First-principles data

compound & space group & case & functional & remark & result \\
\hline
Mg2VO3 & Cm & - & r2SCAN+U & - & K$_0$ 172 GPa \\
InTe$_2$ (indium telluride) & No. 194 & - & r2SCAN+rVV10 & - & V/N 30.3 Å³ per atom \\
ZnGeC & R-3m & - & r²SCAN & - & net magnetic moment μ 0.00 μB per atom \\
HfCO$_4$ & No. 4 & - & r2SCAN+rVV10 & - & formation energy -2.56 eV/atom \\
Pr$_2$Cd$_3$Sb$_4$ (praseodymium cadmium antimonide) & No. 156 & - & r2SCAN+rVV10 & - & ρ 6.56 g/cm^3; energy relative to competing phases 22 meV atom⁻¹; DOS at the Fermi level 0.13 per eV per atom \\
Ni$_2$Sc$_2$O$_5$ (nickel scandium oxide) & No. 14 & - & r2SCAN+U & - & largest local moment 1.69 Bohr magnetons; J$_s$ 0.00 T; lowest energy among non-FM spin configurations, referenced to FM -44 meV per magnetic atom \\
Mo$_5$N$_4$ (molybdenum nitride) & No. 160 & - & r²SCAN & - & net magnetic moment μ 0.00 μB per atom \\
CaMg$_{15}$Si$_8$ (calcium magnesium silicide) & No. 160 & - & r²SCAN & - & V/N 21.9 Å³ per atom \\
FeCoGe2 & R3m & - & r²SCAN & - & V/N 15.3 Å³ per atom \\
LiV$_2$Cr$_2$Co$_2$B$_{12}$ & No. 71 & spin-unpolarized & r²SCAN & - & formation energy -0.45 eV/atom \\
NiGeWO$_6$ & No. 1 & - & r2SCAN+U & - & ρ 6.43 g/cm^3; energy relative to competing phases 129 meV atom⁻¹ \\
CaCoCrVSe$_6$ & No. 8 & - & r²SCAN & the magnetic order is undecided & largest local moment 2.85 Bohr magnetons; J$_s$ 0.22 T; absolute spin polarisation at the Fermi level 46 %; lowest energy among non-FM spin configurations, referenced to FM 1 meV per magnetic atom \\
CsCe(BO3)(CO3) & Cc & - & r2SCAN+rVV10 & - & V/N 15.2 Å³ per atom \\
Co-In compound Co$_3$In & No. 11 & - & r²SCAN & - & formation energy 0.12 eV/atom \\
YC$_3$N$_5$ & No. 10 & - & r2SCAN+rVV10 & - & net magnetic moment μ 0.00 μB per atom \\
LaPaB$_8$ (lanthanum protactinium boride) & No. 136 & - & GGA-PBEsol & - & V/N 10.4 Å³ per atom \\